Pb3Sn3S4Se2 in C2/m was studied in hybrid DFT (HSE06) (remark: doubtful: it includes the strain energy of another functional's geometry), where its heat of formation equals -0.45 eV/atom.
Within hybrid DFT (HSE06), alpha-MoB (under uniaxial strain of -4.5% in the [001] direction, other dimensions fixed) is found to have a computed electronic band gap of 0.00 eV. Experiment gives unstrained MoB (α, I41/amd) a band gap of 0 eV (metallic, no gap).
SrRhO3 in Imma was studied in MACE-MPA-0 (machine-learned potential), where its heat of formation equals -1.74 eV/atom.
WMoRuNi in Pmm2 (under uniaxial strain of +1.6% in the [010] direction, other dimensions fixed) was studied in DFT (r2SCAN), where its mean distance to the closest neighbouring atom equals 2.663 angstrom, its shortest W–neighbor distance in the first coordination shell equals 2.692 angstrom and its maximum distance from W to its first-shell neighbors equals 2.757 angstrom.